DFT results

- GaAl2Li3O6 in Cm: hybrid DFT (HSE06) calculated bandgap energy 3.2 eV
- AlPt3Mg2 in Cmmm: hybrid DFT (HSE06) N(E) within ~0.4 eV of E_F 0.190 states/eV per atom
- RuTiO3 in P21/m, Pt replacing Ti (Pt_Ti), 1 in every 8 substituted: HSE12 calculated highest occupied to lowest unoccupied eigenvalue gap 1.698 eV, total spin magnetic moment of the cell 2 Bohr magnetons, maximum local spin moment 0.675 Bohr magnetons
- Al5As2Sb3 in R3m, neutral Al vacancy (V_Al) (site 5 of 5), pure-element reservoirs, 40-atom supercell: DFT (PBEsol) (remark: doubtful) defect formation enthalpy ΔH_f 2.3 eV
- Pd3YS4 in Pm-3n, P replacing S (P_S), 1 in every 16 substituted: hybrid DFT (HSE06) energy of substitution 0.6 eV
- RhMnTiGe, film, in (110) orientation,, thickness t ≈ 13 Å: GAM (remark: doubtful) vacuum work function 4.1 eV
- (0 0 1) Al12V surface in Im-3, thickness t = 7.5 Å: r²SCAN+rVV10 surface energy γ 1.3 J/m²
- PdZn5 in Amm2, (110) surface, 3.5 Å film: hybrid DFT (HSE06) (remark: doubtful) N(E) within ~0.2 eV of E_F 0.293 states/eV per atom
- (10-10) AuHf6As2 surface in P-62m, thickness t = 6.4 Å: hybrid DFT (HSE06) N(E) within ~0.2 eV of E_F 0.607 states/eV per atom
- Ir8Mo, film, in (100) orientation,, film thickness ~8 Å, {110}-oriented with respect to the parent cubic axes, Pt in place of the outermost Ir: SOGGA N(E) within ~0.2 eV of E_F 1.127 states/eV per atom
- (1 1 0) RhIr2 surface in P4/mmm, thickness t = 7.6 Å: DFT (r2SCAN) average nearest-neighbor distance ⟨d_NN⟩ 2.625 Å, slab thickness between the outermost nuclei 5.646 Å, shortest interatomic contact 2.602 Å
- Al3MnV12 in Pmmm, neutral vanadium vacancy (Vac_V) (site 2 of 5), pure-element reservoirs, 32-atom supercell: DFT-LDA (remark: doubtful: it includes the strain energy of another functional's geometry) defect formation enthalpy ΔH_f 2.4 eV
- SnGa2Au5La in P4/mmm, Zn replacing Ga (Zn_Ga), 1 in every 8 substituted: hybrid DFT (HSE06) N(E) within ~0.4 eV of E_F 0.344 states/eV per atom
- Ga3PtRu2, film, in (010) orientation,, thickness ≈ 13 Å, indexed as {110} in the underlying cubic cell: rMS-RPBEl vacuum work function 4.6 eV
- Fe3AlGe in R-3m, (10-11) surface, 16.8 Å film: HISS calculated bandgap energy 0.0 eV
- (1 0 0) ZnPtRhTi surface in I-4m2, thickness t = 6.0 Å: DFT (r2SCAN) surface energy γ 2.3 J/m²